r2SCAN meta-GGA gives a (100)-oriented surface of GaNbO6Sr2 in I4/m (11.1 Å film) a conduction band minimum below the vacuum level of 2.9 eV. HSE06 hybrid DFT gives a (110)-oriented surface of AgAl2Ni in P4/mmm (6.1 Å film) (remark: doubtful: it includes the strain energy of another functional's geometry) a γ_surf of 1.2 J m-2.